Calculated properties

Q: What does HSE06-D3(BJ)//r2SCAN+rVV10 with a CCSD(T) cluster correction give for the etch step (*N)2(*NH)GeF + HCl(g) → (*N)2GeClF···*NH2 (HCl adding across the Ge-N back bond (to *NH); Ge in place of the reacting Si atom) on β-Si3N4(0001) with NH2 and NH coverages of 6.0 and 6.0 nm⁻² (1.50 nm² surface cell) (remark: r2SCAN+rVV10 missed its lab check on barriers; a higher saddle may lie on the way; a proton is already shared or passed in the adsorbed state)?
A: The E_act (adsorbed reactants → TS) is 1.28 eV.